Computed values

crystal, symmetry, functional, average phonon linewidth-to-frequency ratio at 300 K from the Boltzmann transport equation with r2SCAN [%]
As2Te2Se, R-3m, Boltzmann equation in r2SCAN+D4, 15.70